r²SCAN-D4//ωB97X-D3(BJ) predicts that the removal of NH2 from gaseous MgF(NH2) to leave MgF (remark: not checked against measurements) has a ΔE_diss(0 K) of 3.29 eV. r²SCAN-D4//ωB97X-D3(BJ) gives the gas-phase dissociation AsH2Ph → AsHPh + H (remark: not checked against measurements) a ΔE_diss(0 K) of 2.84 eV. PBE0-D3(BJ)//ωB97X-D3(BJ) predicts that the AlCl2 + F channel of gas-phase AlFCl2 dissociation (remark: not checked against measurements) has a ΔE_diss(0 K) of 6.32 eV. ωB97M-V//ωB97X-D3(BJ) predicts that the gas-phase dissociation H2 → H + H (parent molecule: hydrogen) (remark: not checked against measurements) has a ΔE_diss(0 K) of 4.41 eV. r²SCAN-D4//ωB97X-D3(BJ) predicts that the gas-phase dissociation Et2S → CH3CHSCH2CH3 + H (parent molecule: diethyl sulfide) (remark: not checked against measurements) has a ΔE_diss(0 K) of 3.65 eV. B2GP-PLYP-D3(BJ)//ωB97X-D3(BJ) gives the gas-phase dissociation VO(OiPr)2 → VO(OiPr) + OiPr (remark: not checked against measurements) a ΔE_diss(0 K) of 4.69 eV. B2GP-PLYP-D3(BJ)//ωB97X-D3(BJ) gives the gas-phase dissociation GaMe(AsH3) → GaMe + AsH3 (remark: not checked against measurements) a ΔE_diss(0 K) of 0.14 eV. CCSD(T)//ωB97X-D3(BJ) gives the gas-phase dissociation SiMe(NH2) → SiMe + NH2 (remark: not checked against measurements) a ΔE_diss(0 K) of 4.50 eV. r²SCAN-D4//ωB97X-D3(BJ) predicts that the gas-phase dissociation TiCp(OMe)2 → Ti(OMe)2 + Cp (remark: not checked against measurements) has a ΔE_diss(0 K) of 4.00 eV. B2GP-PLYP-D3(BJ)//ωB97X-D3(BJ) predicts that the gas-phase dissociation Ta(NtBu)Br2 → Ta(NtBu)Br + Br (remark: not checked against measurements; a ground state's spin is unsure) has a ΔE_diss(0 K) of 4.75 eV. PBE0-D3(BJ)//ωB97X-D3(BJ) predicts that the gas-phase dissociation InH2(OSiMe3) → InH(OSiMe3) + H (remark: not checked against measurements) has a ΔE_diss(0 K) of 2.79 eV. r²SCAN-D4//ωB97X-D3(BJ) gives the gas-phase dissociation PhNHMe → Ph + NHMe (parent molecule: N-methylaniline) (remark: not checked against measurements) a ΔE_diss(0 K) of 3.97 eV. PBE0-D3(BJ)//ωB97X-D3(BJ) predicts that the gas-phase dissociation norbornadiene → C7H7 (SMILES C1=CC2C=C[C]1C2) + H (parent molecule: bicyclo[2.2.1]hepta-2,5-diene) (remark: not checked against measurements) has a ΔE_diss(0 K) of 4.49 eV. ωB97M-V//ωB97X-D3(BJ) predicts that the gas-phase dissociation CHCl=CHCl → CHClCH + Cl (parent molecule: (Z)-1,2-dichloroethylene) (remark: not checked against measurements) has a ΔE_diss(0 K) of 4.06 eV. B2GP-PLYP-D3(BJ)//ωB97X-D3(BJ) gives the gas-phase dissociation SnMe(OMe) → SnMe + OCH3 (remark: not checked against measurements) a ΔE_diss(0 K) of 3.42 eV. ωB97M-V//ωB97X-D3(BJ) predicts that the gas-phase dissociation GeHMe2Cl → GeHMe2 + Cl (remark: not checked against measurements) has a ΔE_diss(0 K) of 4.39 eV.